Simulation summary

Crystal, Space group, System, Method, Remark, Result
YLaBr₃Cl₃, P-6, -, DFT-r2SCAN, -, CBM effective mass 2.54 m_e
vanadium diselenide, P-3m1, -, PBE+D3(BJ), not the ground state, electronic DOS in a window of about ±0.2 eV centered on the Fermi energy 0.646 states/eV per atom; average Fermi velocity 3.336 10⁵ m/s; spin polarization around the Fermi energy 0.26 %; Hill shear modulus 34.73 GPa; Hill Young's modulus EH 81.12 GPa; C11 132.7 GPa
Ag3P, P63/mmc, -, SevenNet-l3i5 (machine-learned potential), -, formation energy from the elements 0.15 eV atom⁻¹
FeTiLa₂O₆, P4/mmm, under 5 GPa pressure, DFT-PBE, doubtful, maximum local spin moment 1.440 μ_B